Computed values

MgO [Fm-3m], Li on Mg's site next to Li on Mg's site, charge -1, spin 1/2, about C2v symmetry, nucleus: Mg with 6 O at 2.07 to 2.13 Å, 2.13 Å from the atom with the most spin, mean of 2 alike; PBEsol on HSE06 geometries (remark: HSE06, which gave the structure, may spread the hole too far; the isotropic part lacks core polarization); isotropic ²⁵Mg hyperfine coupling a 1.78 MHz; axial ²⁵Mg hyperfine coupling b (A∥ = a + 2b) -0.12 MHz